Calculated properties

formula; system; functional; remark; ¹⁷O nuclear quadrupole coupling e²Qq/h [MHz]
monoclinic HfO2; complex formed by a S dopant on an O site and a Sr dopant on a Hf site, charge -1, spin 1/2, on the O site with 3 Hf at a mean 2.08 Å, about C1 symmetry, nucleus: O with 3 Hf at 2.09 to 2.15 Å, 2.56 Å from the atom with the most spin; PBEsol on HSE06 geometries; "this charge is never the stable one; the sign means little, as η is near 1"; 1.14